First-principles data

Task: estimate the LDA result for MgCu2ZnO4 [C2] (remark: doubtful: it includes the strain energy of another functional's geometry).
Answer: energy relative to the Pmm2 order with 100% unlike pairs 35.77 meV/atom